DFT results

orthorhombic Zn<sub>2</sub>Rb<sub>2</sub>O<sub>3</sub> (space group Pbam, #55), gap: HSE06, wavelength: 589, thickness: 500 by r²SCAN with independent particles and HSE06's gap => polarization-dependent absorption edge shift 1.12 eV, α(589 nm) 0.00 per μm, maximum theoretical power conversion efficiency (PCE) of a solar absorber layer 500 nm thick 7.9 %, ion-clamped dielectric constant within the independent-particle approximation (IPA) 3.16
orthorhombic GaGeP (space group Pmn2<sub>1</sub>, #31), gap: HSE06, wavelength: 589, thickness: 500 by r²SCAN with independent particles and HSE06's gap => polarization-dependent absorption edge shift 0.28 eV, α(589 nm) 1.94 per μm, maximum theoretical power conversion efficiency (PCE) of a solar absorber layer 500 nm thick 17.3 %, ion-clamped dielectric constant within the independent-particle approximation (IPA) 10.95
orthorhombic PdK<sub>2</sub>H<sub>2</sub> (space group Fdd2, #43), gap: HSE06, wavelength: 589, thickness: 500 by r²SCAN with independent particles and HSE06's gap => polarization-dependent absorption edge shift 0.42 eV, α(589 nm) 0.00 per μm, maximum theoretical power conversion efficiency (PCE) of a solar absorber layer 500 nm thick 14.2 %, ion-clamped dielectric constant within the independent-particle approximation (IPA) 3.99
Cs3CuAu2As2 (space group C2/m), gap: HSE06, wavelength: 589, thickness: 500 by r²SCAN with independent particles and HSE06's gap => polarization-dependent absorption edge shift 0.06 eV, α(589 nm) 2.51 per μm, maximum theoretical power conversion efficiency (PCE) of a solar absorber layer 500 nm thick 22.1 %, ion-clamped dielectric constant within the independent-particle approximation (IPA) 7.01